At the r2SCAN meta-GGA level, MnCo4Ga5 in P4/mmm shows a single-axis rms displacement u_rms (Mn, 298 K) of 0.077 Å, a single-axis rms displacement u_rms (Co, 298 K) of 0.072 Å and a single-axis rms displacement u_rms (Ga, 298 K) of 0.069 Å.
At the r2SCAN+U level, Ba2Ni7F18 in P-1 shows a single-axis rms displacement u_rms (Ba, 298 K) of 0.092 Å, a single-axis rms displacement u_rms (Ni, 298 K) of 0.077 Å and a single-axis rms displacement u_rms (F, 298 K) of 0.099 Å.
At the r2SCAN+U level, Y2CoPdO6 in P21/c shows a single-axis rms displacement u_rms (Y, 298 K) of 0.070 Å, a single-axis rms displacement u_rms (Co, 298 K) of 0.066 Å, a single-axis rms displacement u_rms (Pd, 298 K) of 0.054 Å and a single-axis rms displacement u_rms (O, 298 K) of 0.079 Å.
According to r2SCAN meta-GGA, CsCuO₂ in Cmcm, orthorhombic has a single-axis rms displacement u_rms (Cs, 298 K) of 0.152 Å, a single-axis rms displacement u_rms (Cu, 298 K) of 0.118 Å and a single-axis rms displacement u_rms (O, 298 K) of 0.146 Å.
According to r2SCAN meta-GGA, LiGdSe₂ in R3̄m, rhombohedral has a single-axis rms displacement u_rms (Li, 298 K) of 0.210 Å, a single-axis rms displacement u_rms (Gd, 298 K) of 0.096 Å and a single-axis rms displacement u_rms (Se, 298 K) of 0.097 Å.
At the r2SCAN+U level, FeGaF6 in R-3 shows a single-axis rms displacement u_rms (Fe, 298 K) of 0.073 Å, a single-axis rms displacement u_rms (Ga, 298 K) of 0.072 Å and a single-axis rms displacement u_rms (F, 298 K) of 0.102 Å.
According to r2SCAN meta-GGA, MgMnVS4 in Imm2 has a single-axis rms displacement u_rms (Mg, 298 K) of 0.102 Å, a single-axis rms displacement u_rms (Mn, 298 K) of 0.092 Å, a single-axis rms displacement u_rms (V, 298 K) of 0.090 Å and a single-axis rms displacement u_rms (S, 298 K) of 0.099 Å.
At the r2SCAN meta-GGA level, Cu₃Nb₂O₈ in P1̄, triclinic shows a single-axis rms displacement u_rms (Cu, 298 K) of 0.082 Å, a single-axis rms displacement u_rms (Nb, 298 K) of 0.066 Å and a single-axis rms displacement u_rms (O, 298 K) of 0.085 Å.
At the r2SCAN meta-GGA level, double perovskite Sr₂InOsO₆ shows a single-axis rms displacement u_rms (Sr, 298 K) of 0.085 Å, a single-axis rms displacement u_rms (In, 298 K) of 0.061 Å, a single-axis rms displacement u_rms (Os, 298 K) of 0.053 Å and a single-axis rms displacement u_rms (O, 298 K) of 0.090 Å.
According to r2SCAN+U, Ca₆MnO₈ in Fm3̄m, cubic has a single-axis rms displacement u_rms (Ca, 298 K) of 0.072 Å, a single-axis rms displacement u_rms (Mn, 298 K) of 0.056 Å and a single-axis rms displacement u_rms (O, 298 K) of 0.073 Å.
At the r2SCAN meta-GGA level, HfRuTe in F4̄3m, cubic shows a single-axis rms displacement u_rms (Hf, 298 K) of 0.061 Å, a single-axis rms displacement u_rms (Ru, 298 K) of 0.061 Å and a single-axis rms displacement u_rms (Te, 298 K) of 0.062 Å.
At the r2SCAN meta-GGA level, ZrVGe in I4/mmm, tetragonal shows a single-axis rms displacement u_rms (Zr, 298 K) of 0.062 Å, a single-axis rms displacement u_rms (V, 298 K) of 0.071 Å and a single-axis rms displacement u_rms (Ge, 298 K) of 0.064 Å.
According to r2SCAN meta-GGA, CrN in Cmcm has a single-axis rms displacement u_rms (Cr, 298 K) of 0.050 Å and a single-axis rms displacement u_rms (N, 298 K) of 0.056 Å.
At the r2SCAN+rVV10 level, Ba₄SnTe₅ in I4, tetragonal shows a single-axis rms displacement u_rms (Ba, 298 K) of 0.120 Å, a single-axis rms displacement u_rms (Sn, 298 K) of 0.166 Å and a single-axis rms displacement u_rms (Te, 298 K) of 0.125 Å.
At the r2SCAN+rVV10 level, ScSbS3 in P21/m shows a single-axis rms displacement u_rms (Sc, 298 K) of 0.096 Å, a single-axis rms displacement u_rms (Sb, 298 K) of 0.101 Å and a single-axis rms displacement u_rms (S, 298 K) of 0.100 Å.
According to r2SCAN meta-GGA, PrPS in Pnma, orthorhombic has a single-axis rms displacement u_rms (Pr, 298 K) of 0.076 Å, a single-axis rms displacement u_rms (P, 298 K) of 0.086 Å and a single-axis rms displacement u_rms (S, 298 K) of 0.080 Å.
According to r2SCAN meta-GGA, Bi₂MgO₄ in C2/m, monoclinic has a single-axis rms displacement u_rms (Bi, 298 K) of 0.089 Å, a single-axis rms displacement u_rms (Mg, 298 K) of 0.094 Å and a single-axis rms displacement u_rms (O, 298 K) of 0.094 Å.
At the r2SCAN meta-GGA level, dicalcium cuprate in Immm, orthorhombic shows a single-axis rms displacement u_rms (Ca, 298 K) of 0.074 Å, a single-axis rms displacement u_rms (Cu, 298 K) of 0.067 Å and a single-axis rms displacement u_rms (O, 298 K) of 0.082 Å.
At the r2SCAN+rVV10 level, DySI in Pmmn, orthorhombic shows a single-axis rms displacement u_rms (Dy, 298 K) of 0.107 Å, a single-axis rms displacement u_rms (S, 298 K) of 0.109 Å and a single-axis rms displacement u_rms (I, 298 K) of 0.165 Å.
According to r2SCAN meta-GGA, Gd₃OsO₇ in Amm2, orthorhombic has a single-axis rms displacement u_rms (Gd, 298 K) of 0.083 Å, a single-axis rms displacement u_rms (Os, 298 K) of 0.058 Å and a single-axis rms displacement u_rms (O, 298 K) of 0.098 Å.
At the r2SCAN+U level, AgCuFeF₆ in C2/c, monoclinic shows a single-axis rms displacement u_rms (Ag, 298 K) of 0.133 Å, a single-axis rms displacement u_rms (Cu, 298 K) of 0.123 Å, a single-axis rms displacement u_rms (Fe, 298 K) of 0.117 Å and a single-axis rms displacement u_rms (F, 298 K) of 0.149 Å.
At the r2SCAN meta-GGA level, beta-cadmium uranate shows a single-axis rms displacement u_rms (Cd, 298 K) of 0.083 Å, a single-axis rms displacement u_rms (U, 298 K) of 0.071 Å and a single-axis rms displacement u_rms (O, 298 K) of 0.102 Å.
According to r2SCAN meta-GGA, AgNi₂VS₄ in P4̄2m, tetragonal has a single-axis rms displacement u_rms (Ag, 298 K) of 0.176 Å, a single-axis rms displacement u_rms (Ni, 298 K) of 0.142 Å, a single-axis rms displacement u_rms (V, 298 K) of 0.098 Å and a single-axis rms displacement u_rms (S, 298 K) of 0.125 Å.
According to r2SCAN+U, La3FeO7 in Cmcm has a single-axis rms displacement u_rms (La, 298 K) of 0.091 Å, a single-axis rms displacement u_rms (Fe, 298 K) of 0.070 Å and a single-axis rms displacement u_rms (O, 298 K) of 0.099 Å.
At the r2SCAN meta-GGA level, BaFe₂P₂ in I4/mmm, tetragonal shows a single-axis rms displacement u_rms (Ba, 298 K) of 0.096 Å, a single-axis rms displacement u_rms (Fe, 298 K) of 0.079 Å and a single-axis rms displacement u_rms (P, 298 K) of 0.083 Å.
At the r2SCAN meta-GGA level, Zr₂TiPd₄Sb₄ in I4̄2m, tetragonal shows a single-axis rms displacement u_rms (Zr, 298 K) of 0.071 Å, a single-axis rms displacement u_rms (Ti, 298 K) of 0.077 Å, a single-axis rms displacement u_rms (Pd, 298 K) of 0.078 Å and a single-axis rms displacement u_rms (Sb, 298 K) of 0.077 Å.
According to r2SCAN+U, manganese orthogermanate in Pbam, orthorhombic has a single-axis rms displacement u_rms (Mn, 298 K) of 0.074 Å, a single-axis rms displacement u_rms (Ge, 298 K) of 0.058 Å and a single-axis rms displacement u_rms (O, 298 K) of 0.073 Å.
According to r2SCAN+rVV10, Na₃DyCl₆ in P2₁/c, monoclinic has a single-axis rms displacement u_rms (Na, 298 K) of 0.190 Å, a single-axis rms displacement u_rms (Dy, 298 K) of 0.125 Å and a single-axis rms displacement u_rms (Cl, 298 K) of 0.169 Å.
According to r2SCAN meta-GGA, YZnAsO in R3̄m, rhombohedral has a single-axis rms displacement u_rms (Y, 298 K) of 0.072 Å, a single-axis rms displacement u_rms (Zn, 298 K) of 0.098 Å, a single-axis rms displacement u_rms (As, 298 K) of 0.081 Å and a single-axis rms displacement u_rms (O, 298 K) of 0.083 Å.
At the r2SCAN+U level, cubic cobalt(II,III) oxide shows a single-axis rms displacement u_rms (Co, 298 K) of 0.055 Å and a single-axis rms displacement u_rms (O, 298 K) of 0.062 Å.
At the r2SCAN meta-GGA level, Al₂(CN₂)₃ in R3̄c, rhombohedral shows a single-axis rms displacement u_rms (Al, 298 K) of 0.071 Å, a single-axis rms displacement u_rms (C, 298 K) of 0.076 Å and a single-axis rms displacement u_rms (N, 298 K) of 0.084 Å.
At the r2SCAN+rVV10 level, C₄H₈CuF₂N₂O₂ in P2₁/c, monoclinic shows a single-axis rms displacement u_rms (N, 298 K) of 0.164 Å, a single-axis rms displacement u_rms (H, 298 K) of 0.214 Å, a single-axis rms displacement u_rms (Cu, 298 K) of 0.128 Å, a single-axis rms displacement u_rms (C, 298 K) of 0.168 Å, a single-axis rms displacement u_rms (O, 298 K) of 0.144 Å and a single-axis rms displacement u_rms (F, 298 K) of 0.155 Å.